Computed values

bare W(110), reaction [C4H9S]* + HfCp(NMe2)3 → NMe2* + [C4H9S]Hf(C5H5)(NMe2)2 (HfCp(NMe2)3 = (cyclopentadienyl)tris(dimethylamido)hafnium) at a full inhibitor layer of butanethiol (bound by BuSH → C4H9S* + ½ H2; 6.1 per nm²), 1.48 nm² cell, gas at 10 Pa | transition-state theory on rev-vdW-DF2//r2SCAN+rVV10 (remark: not checked against measurements; an inhibitor lifts off the surface, over an unknown barrier; from a constrained structure, not a true saddle; with estimated vibrations) | log k (base 10, k in s⁻¹) for the surface reaction from the adsorbed state at 250 °C -76.2
amorphous HfO2 with 6.7 OH per nm², reaction O-H* + HfCpCl3 → O-HfCl3* + CpH (HfCpCl3 = trichloro(cyclopentadienyl)hafnium) at a full inhibitor layer of aniline (bound by aniline + OH* → C6H6N* + H2O; 4.2 per nm²), less one molecule per cell,, 1.19 nm² cell, gas at 10 Pa | transition-state theory on HSE06-D3(BJ)//r2SCAN+rVV10 (remark: not checked against measurements; one patch of a glass that a learned potential made; with estimated vibrations) | log k (base 10, k in s⁻¹) for the surface reaction from the adsorbed state at 250 °C -1.4
clean ruthenium (0001) surface, reaction [C4H9Si]H* + Ru(EtCp)2 → [C4H9Si]Ru(EtCp)* + EtCpH (Ru(EtCp)2 = bis(ethylcyclopentadienyl)ruthenium) at a full inhibitor layer of butylsilane (bound by SiH3(nBu) → SiC4H10* + H2; 6.3 per nm²), 1.57 nm² cell, gas at 10 Pa | transition-state theory on rev-vdW-DF2//r2SCAN+rVV10 (remark: not checked against measurements; from a constrained structure, not a true saddle; the reference layer relaxed to a lower form; with estimated vibrations) | log k (base 10, k in s⁻¹) for the surface reaction from the adsorbed state at 250 °C -90.9
amorphous Si3N4 with 4.3 F and 4.3 NH per nm², reaction Hf(OtBu)4 → Hf(OtBu)3* + OtBu* (opening one of the surface's Si-N bonds; Hf(OtBu)4 = tetrakis(tert-butoxo)hafnium), 1.16 nm² cell, gas at 10 Pa | transition-state theory on optB88-vdW//r2SCAN+rVV10 (remark: r2SCAN+rVV10 missed its lab check on sticking probabilities; a higher saddle may lie on the way; crowded by its periodic images; its edge-sharing tetrahedra may be unusually reactive; one patch of a glass that a learned potential made; the slab has a lower form; with estimated vibrations) | log k (base 10, k in s⁻¹) for the surface reaction from the adsorbed state at 250 °C 6.4
clean copper (111) surface, reaction [C8H17O3P]H* + Ru(EtCp)2 → [C8H17O3P]Ru(EtCp)* + EtCpH (Ru(EtCp)2 = bis(ethylcyclopentadienyl)ruthenium) at a full inhibitor layer of octylphosphonic acid (bound by OctPO3H2 → PC8H18O3* + ½ H2; 5.4 per nm²), 1.48 nm² cell, gas at 10 Pa | transition-state theory on rev-vdW-DF2//r2SCAN+rVV10 (remark: not checked against measurements; from a constrained structure, not a true saddle; with estimated vibrations) | log k (base 10, k in s⁻¹) for the surface reaction from the adsorbed state at 250 °C -95.4
Si(100)-(2×1), with one NH2 and one H on each dimer, and every NH2 on the same side of the row, reaction Si-H* + Hf(NEtMe)4 → Si-Hf(NEtMe)3* + HNEtMe (Hf(NEtMe)4 = tetrakis(ethylmethylamido)hafnium), 1.18 nm² cell, gas at 10 Pa | transition-state theory on HSE06-D3(BJ)//r2SCAN+rVV10 (remark: r2SCAN+rVV10 missed its lab check on sticking probabilities; a lower path may exist; crowded by its periodic images; with estimated vibrations) | log k (base 10, k in s⁻¹) for the surface reaction from the adsorbed state at 250 °C 3.3
clean TiN(100) surface, reaction [C8H17S]* + Ru(EtCp)2 → EtCp* + [C8H17S]Ru(EtCp) (Ru(EtCp)2 = bis(ethylcyclopentadienyl)ruthenium) at a full inhibitor layer of 1-octanethiol (bound by OctSH → C8H17S* + ½ H2; 5.6 per nm²), less one molecule per cell,, 1.78 nm² cell, gas at 10 Pa | transition-state theory on rev-vdW-DF2//r2SCAN+rVV10 (remark: not checked against measurements; from a constrained structure, not a true saddle; the reference layer relaxed to a lower form; with estimated vibrations) | log k (base 10, k in s⁻¹) for the surface reaction from the adsorbed state at 250 °C -64.8
a-MoO3 with 4.1 OH/nm² (Mo native oxide model), reaction Ru(tmm)(CO)3 → Ru(tmm)(CO)2* + CO (Ru(tmm)(CO)3 = tricarbonyl(trimethylenemethane)ruthenium) at a full inhibitor layer of butylphosphonic acid (bound by BuPO3H2 + OH* → PC4H10O3* + H2O; 3.4 per nm²), less one molecule per cell,, 1.46 nm² cell, gas at 10 Pa | transition-state theory on optB88-vdW//r2SCAN+rVV10 (remark: not checked against measurements; a structure isn't fully relaxed; from a constrained structure, not a true saddle; one patch of a glass that a learned potential made; the reference layer relaxed to a lower form; with estimated vibrations) | log k (base 10, k in s⁻¹) for the surface reaction from the adsorbed state at 250 °C -7.4
bare WC(0001), ending in W, reaction Hf(NMe2)4 → Hf(NMe2)3* + NMe2* (Hf(NMe2)4 = tetrakis(dimethylamido)hafnium) at a full inhibitor layer of aniline (bound by aniline → C6H6N* + ½ H2; 3.4 per nm²), 0.88 nm² cell, gas at 10 Pa | transition-state theory on rev-vdW-DF2//r2SCAN+rVV10 (remark: not checked against measurements; crowded by its periodic images; from a constrained structure, not a true saddle; the layer has a lower form; with estimated vibrations) | log k (base 10, k in s⁻¹) for the surface reaction from the adsorbed state at 250 °C -54.3
clean cobalt (0001) surface, reaction [C4H9S]* + CoCp(CO)2 → [C4H9S]Co(C5H5)(CO)* + CO (CoCp(CO)2 = dicarbonyl(cyclopentadienyl)cobalt) at a full inhibitor layer of butanethiol (bound by BuSH → C4H9S* + ½ H2; 6.1 per nm²), 1.47 nm² cell, gas at 10 Pa | transition-state theory on rev-vdW-DF2//r2SCAN+rVV10 (remark: not checked against measurements; from a constrained structure, not a true saddle; with estimated vibrations) | log k (base 10, k in s⁻¹) for the surface reaction from the adsorbed state at 250 °C -32.9
(2×1)-O/Mo(110) with 1/2 ML of O at 3-fold sites, reaction [C6H5N]H* + Hf(NMe2)4 → [C6H5N]Hf(NMe2)3* + HNMe2 (Hf(NMe2)4 = tetrakis(dimethylamido)hafnium) at a full inhibitor layer of aniline (bound by aniline → C6H6N* + ½ H2; 3.9 per nm²), less one molecule per cell,, 1.82 nm² cell, gas at 10 Pa | transition-state theory on rev-vdW-DF2//r2SCAN+rVV10 (remark: not checked against measurements; from a constrained structure, not a true saddle; with estimated vibrations) | log k (base 10, k in s⁻¹) for the surface reaction from the adsorbed state at 250 °C -9.4
amorphous SiO2 with 4.1 OH per nm², reaction O-H* + Ru(EtCp)2 → O-Ru(EtCp)* + EtCpH (Ru(EtCp)2 = bis(ethylcyclopentadienyl)ruthenium) at a full inhibitor layer of phenol (bound by phenol + OH* → C6H5O* + H2O; 4.1 per nm²), less one molecule per cell,, 1.45 nm² cell, gas at 10 Pa | transition-state theory on rev-vdW-DF2//r2SCAN+rVV10 (remark: not checked against measurements; from a constrained structure, not a true saddle; one patch of a glass that a learned potential made; the slab has a lower form; with estimated vibrations) | log k (base 10, k in s⁻¹) for the surface reaction from the adsorbed state at 250 °C -47.2
amorphous Al2O3 with 7.2 OH per nm², carrying the product of O-H* + MoO2Br2 → O-MoO2Br* + HBr, reaction MoO2Br* + H2 → MoHOBr(OH)*, 1.11 nm² cell, gas at 10 Pa | transition-state theory on rev-vdW-DF2//r2SCAN+rVV10 (remark: not checked against measurements; one patch of a glass that a learned potential made; the slab has a lower form; with estimated vibrations) | log k (base 10, k in s⁻¹) for the surface reaction from the adsorbed state at 250 °C -5.4
amorphous WO3 with 4.1 OH per nm² (a model of tungsten's native oxide), carrying the product of O-H* + Ru(dmbd)(CO)3 → O-Ru(CO)3(dmbd·H)*, reaction Ru(CO)3(dmbd·H)* + H2 → RuH(CO)3(dmbd·H)* + H* (with that H on an atom that held the fragment), 1.46 nm² cell, gas at 10 Pa | transition-state theory on ωB97M-V//r2SCAN+rVV10 (remark: not checked against measurements; an unconfirmed saddle; one patch of a glass that a learned potential made; with estimated vibrations) | log k (base 10, k in s⁻¹) for the surface reaction from the adsorbed state at 250 °C 0.2
Si0.5Ge0.5(100)-(2×1), with one H on each dimer atom, reaction Si-H* + SiCl4 → Si-Cl* + SiHCl3, 1.22 nm² cell, gas at 10 Pa | transition-state theory on optB88-vdW//r2SCAN+rVV10 (remark: r2SCAN+rVV10 missed its lab check on sticking probabilities; one random arrangement of the alloy; with estimated vibrations) | log k (base 10, k in s⁻¹) for the surface reaction from the adsorbed state at 250 °C -2.4
clean germanium (100) surface with p(2×2) ordering of buckled dimers, reaction SiCl4 → SiCl3* + Cl*, 1.28 nm² cell, gas at 10 Pa | transition-state theory on HSE06-D3(BJ)//r2SCAN+rVV10 (remark: r2SCAN+rVV10 missed its lab check on sticking probabilities; a lower path may exist) | log k (base 10, k in s⁻¹) for the surface reaction from the adsorbed state at 250 °C 7.3 | log10 of the reverse rate constant in s⁻¹ at 250 °C -5.2 | log10 of the reactive sticking coefficient at 250 °C -3.2